Computed values

We ran HSE06 ΔSCF on r²SCAN+rVV10 geometries on a Br atom (bonded to 2 In of the surface) of reacted HBr (split into Br (on In) and H (on O)) on In2O3(111) (bixbyite, clean surface) (coverage 0.56 per nm²) (remark: not checked against measurements; other products may be lower) and found that its Br 3d5/2 core-level shift (CLS) from the line of Br bound to H in gas-phase HBr is -3.34 eV. We ran rev-vdW-DF2//r²SCAN+rVV10 on the reaction Cl(g) → Cl(surface) on (111) surface of CoSi2, terminated by a Si-Co-Si trilayer and initially bare, after adsorbing 12.8 Cl per square nanometre (1.10 nm² cell) (remark: not checked against measurements; a rebuilt layer, which a real surface needn't reach) and found that its integral reaction energy at this coverage, averaged from zero coverage is -3.12 eV. When interstitial H in amorphous In-Hf-Zn oxide (In:Hf:Zn = 3:1:2) (145-atom sample no. 4) is calculated with HSE06 + transition-state theory with r²SCAN prefactors (remark: a learned potential made the glass; the activation energy is too high, to judge by measurements on In-Ga-Zn oxides), the log10(D [cm²/s]) (q = +1, T = 100 °C) is -18.3, the log10(D [cm²/s]) (q = +1, T = 200 °C) is -15.0, the log10(D [cm²/s]) (q = +1, T = 300 °C) is -12.8 and the log10(D [cm²/s]) (q = +1, T = 400 °C) is -11.2. We ran rev-vdW-DF2//r²SCAN+rVV10 on the reaction HF(g) → F(surface) + 1/2 H2(g) on initially clean Ir(100) after adsorption of 20.4 F atoms per nm² (1.18 nm² cell) (remark: r2SCAN+rVV10 missed its lab check; a rebuilt layer, which a real surface needn't reach) and found that its integral reaction energy at this coverage, averaged from zero coverage is 0.51 eV. We ran r²SCAN on HSE06 geometries on a complex of a substitutional carbon impurity at the oxygen site and a substitutional silicon impurity at the gallium site in β-gallia (charge 0, spin 1/2, on the Ga site with 4 O at a mean 1.84 Å and the O site with 3 Ga at a mean 1.87 Å, about C1 symmetry, nucleus: Si with 3 O at 1.67 to 1.68 Å and 1 C at 1.77 Å, part of the defect, 1.77 Å from the atom with the most spin) (remark: the isotropic part lacks core polarization) and found that its A_iso(²⁹Si) is 48.5 MHz and its silicon-29 dipolar hyperfine coupling constant (A∥ − A_iso)/2 is -2.39 MHz. We ran rev-vdW-DF2 on an ordered monolayer of the silanetriol C11H26O4Si (O-H* + R-Si(OH)3 → O-Si(OH)2R* + H2O, R = 11-hydroxyundecyl) on 4H-SiC(0001), with one OH on each top Si atom (4.07 molecules per nm², 1 per cell) (remark: this kind of calculation missed its lab check; on the hexagonally stacked one of this polytype's two terraces; such changes were mostly too negative; the silanes aren't cross-linked; the uncoated slab has two close forms, which differ in work function) and found that its vacuum level shift ΔE_vac on coating, excluding band bending is 0.71 eV. When a complex of a substitutional indium impurity at the hafnium site and a substitutional niobium impurity at the hafnium site in baddeleyite-type hafnium dioxide (charge +1, spin 1/2, about C1 symmetry, nucleus: Nb with 7 O at 1.88 to 2.26 Å, part of the defect, 3.75 Å from the atom with the most spin) is calculated with DD-PBE0 on HSE06 geometries (remark: transition-metal guests' couplings missed their lab check), the ⁹³Nb isotropic hyperfine coupling constant is -0.62 MHz and the anisotropic hyperfine constant b of ⁹³Nb (A∥ = a + 2b) is 0.19 MHz. We ran hybrid DFT (HSE06) on interstitial O near the interface of SiO2 on Si(001) (model 2) (8.2 Å into the Si from interface 2, bonded to 2 Si at charge 0) (remark: one site in one model; shallow levels aren't counted) and found that its stable charge q for EV ≤ EF ≤ EC of Si is 0.00 e. We ran hybrid DFT (HSE06) on an O vacancy with added 2 F near the interface of amorphous HfO2 on amorphous SiO2 (2.0 Å into the amorphous HfO2 from interface 1) (remark: one site in one model; a nearby site is lower; a lower state of another sort isn't counted; not checked against measurements) and found that its total energy gain from adding 2 free F atoms, charge state +1 throughout is 8.81 eV. When a Ga atom (with a share of the trapped electrons; neighbours O at 1.86, 1.94 and 2.00 Å; nearest metal Ga at 2.49 Å; 2.25 Å from the defect) at an O vacancy (charge 0; the missing O was bonded to 3 Ga; nearest metals Ga at 2.2 Å, Ga at 2.3 Å, Ga at 2.3 Å, Zn at 2.8 Å and Ga at 3.1 Å) in amorphous multicomponent oxide with In, Ga and Zn cations in a mole ratio of 1:4:1 is calculated with r²SCAN ΔSCF (remark: not checked against measurements; a learned potential made the glass; includes a lasting rearrangement of the glass), the Ga 2p XPS binding energy shift vs. the mean over Ga atoms in the defect-free film is -0.38 eV. We ran ωB97M-V//ωB97X-D3(BJ) on dissociative ionization of isolated MoF5(hexamethyldisilazide) by electron impact, forming MoF5 plus a rearranged hexamethyldisilazide cation and 2 electrons (hmds: bis(trimethylsilyl)amido) (remark: not checked against measurements) and found that its 0 K thermochemical threshold energy is 7.88 eV. When gaseous i-Si4H10 (name: isotetrasilane) is calculated with G0W0@ωB97X-D3(BJ)//ωB97X-D3(BJ), the BE of occupied level 7 (levels counted from the highest, degeneracies grouped) is 17.9 eV and the BE of occupied level 8 (levels counted from the highest, degeneracies grouped) is 19.1 eV. When solid MgNb2(C2H6O)2(OEt)12 (C2H6O has SMILES CCO) (molecular crystal, space group P-1, 1 formula unit per primitive cell, an ordered model of a disordered crystal) is calculated with rev-vdW-DF2 (remark: this method missed its lab check on differences between like compounds; probably too high, as the crystal has no thermal expansion or disorder), the entropy of sublimation at 298 K and 1 bar is 338 J/(mol K). We ran ωB97X-D3(BJ) on the transition state of the gas-phase abstraction Ru(cod)(CO)3 + CH3 → Ru(cyclo[CH2CH2CHCHCH2CHCHCH])(CO)3 + CH4 (doublet path; cod: 1,5-cyclooctadiene) and found that its magnitude of ν_imag is 1537 cm^-1, its total Hirshfeld charge of the reactant 1 fragment is 0.03 e and its net spin population on the first reactant fragment is 0.44. When Ge on Si's site next to a vacancy of N in β-Si3N4 [P63/m] (in its lowest form at each charge) is calculated with DD-r²SCAN (remark: its two charges lie on unlike sites or axes; not checked against measurements), the (+/0) CTL above the VBM is 3.20 eV, the pressure coefficient of the (+1/0) charge transition level with respect to the valence band edge is -4 meV/GPa and the ∂(E_CBM − ε(+1/0))/∂P is 18 meV/GPa. When the aqueous oxidation of the Si-Si bond of SiF3-SiH2CH3 (a cluster model of carbon-doped silicon) by HO2⁻ (3 further explicit waters, etchant at 1 mol/L, multistep oxidation) is calculated with PBE0-D3(BJ)/SMD//B3LYP-D4 (remark: this method missed its lab check; no saddle was found, so a constrained structure stands in for it), the first transition-state free energy referenced to the reactants at infinite separation (silicon–oxygen bond formation, 25 °C) is 24.7 kJ mol⁻¹.